At the r2SCAN level, SiO2: α-quartz with 1 N added and 2 O removed, in charge state +1, structure b55d70 shows an energy difference ΔE with respect to the starting configuration of -0.29 eV.
At the r2SCAN level, MgHgO2 (R-3m) shows a r2SCAN-calculated ε_inf of 4.90.
At the HSE (32% exact exchange) level, selenium-doped Al12Ga36N48 subjected to +1% strain shows an energy referenced to the fully relaxed bulk binaries of 2 meV per cation.
According to r²SCAN+rVV10, CsN3 (C2/m) has a magnetic moment of 0.0 Bohr magnetons per atom.
At the VASP (PBEsol with hybrid band edges) level, Cd-doped AlAs (10^19 cm⁻³) grown at 900 °C with an anion share of 0.3 shows a log₁₀ of the valence-band hole concentration in cm⁻³ of 17.70, a log₁₀ of the solute saturation concentration in cm⁻³ of 17.68 and a μ − μ_sat of 0.450 eV.
At the B3LYP-D3(BJ) saddle energies with OrbMol vibrations in transition-state theory and a hole-coating simulation level, SnMe3(NEt2), 250 °C shows a log10 of the saturation exposure for the hole, in Pa·s of 1.51.
At the RPBE harmonic vibrations level, Cu3Pt/Cu(111) at 150 °C shows a C-O stretch freq. (CO, top site) of 2048 cm-1.
According to r2SCAN, r-BS has a G of 38 GPa and a Young's modulus of elasticity of 88 GPa.